Simulation summary

At the r2SCAN+rVV10 on r2SCAN geometries level, one impact of a neutral 15 eV Ar atom on initially clean buckled-dimer Si(100)-p(2×2) with 10.2 Cl atoms added per nm² (incident along the normal, on a line that passes 1.55 Å from Cl 0.7 Å below the top and 1.81 Å from Cl 1.9 Å below the top, slab at 0 K, at the moment of the greatest force on the projectile) (remark: not checked against measurements; one trajectory, not a mean) shows a potential energy relative to the slab at rest and the projectile at infinity of 3.71 eV. According to r2SCAN+rVV10 on r2SCAN geometries, one impact of a neutral 25 eV Ar atom on hydroxylated monoclinic HfO2(-111) with 2.3 singly coordinated and 2.3 bridging OH per nm², after OH-for-Cl exchange at 3.1 per nm² (incident along the normal, on a line that passes 0.33 Å from Hf 1.4 Å below the top and 1.66 Å from O 0.9 Å below the top, slab at 0 K, at the moment of the greatest force on the projectile) (remark: not checked against measurements; one trajectory, not a mean) has a potential energy relative to the slab at rest and the projectile at infinity of 20.37 eV.